Crystal	Symmetry	Method	out-of-plane hole effective mass (⊥ ab) [m_e]	Effective hole mass parallel to b [m_e]
Fe2V(PO4)3	No. 15	r2SCAN+U	20	41